Simulation summary

Crystal & Space group & Case & Method & Remark & Change of the net moment by a vacancy [μB] \\
\hline
stannite CuZn2GaSe4 & I-42m & neutral Se vacancy & r2SCAN & - & 0.00 \\
Mo2Se3Tc & P21/m & neutral vacancy on the Se sublattice & r2SCAN & - & 0.00 \\
Al5Mn2 & P63/mmc & neutral vacancy on the Mn sublattice & r2SCAN & - & 2.83 \\
monoclinic Li2MnO3 & - & neutral vacancy on the Li sublattice & r2SCAN & - & 0.85 \\
Sc3Cu2Ag & P4/mmm & neutral Cu vacancy & r²SCAN+rVV10 & - & 0.00 \\
InIrMg & Pmmm & neutral vacancy on the In sublattice & r2SCAN & - & 0.00 \\
PbPt5Si & P4/mmm & neutral vacancy on the Pt sublattice & PBEsol & - & 0.00 \\
ordered Hf0.5Ti0.5N & R-3m & neutral vacancy on the N sublattice & r2SCAN & - & 0.00 \\
Mg3S2Se & Cc & neutral vacancy on the Mg sublattice & r2SCAN & - & 0.00 \\
Ba2O5Sc2 & Ima2 & neutral vacancy on the Ba sublattice & r2SCAN & unsure & 0.00 \\
ErHf3N4 & Pm-3m & neutral N vacancy & r2SCAN & 4f moments left out & 0.00 \\
α-SSn & - & neutral vacancy on the S sublattice & r²SCAN+rVV10 & - & 0.00 \\